Computed values

rhombohedral InYSc2O6 (R3, #146) by PBEsol (remark: doubtful: it includes the strain energy of another functional's geometry) → energy of mixing from ScInO3 and ScYO3 in the R3c structure 10.22 meV/atom